Calculated properties

With DFT (PBEsol), we obtain for a neutral Mg-on-Sc antisite (next to 12 Fe, 1 Mg and 3 Sc) in MgSc3Fe8 (space group R3m) (36-atom cell, from the pure elements) an E_f of 1.19 eV.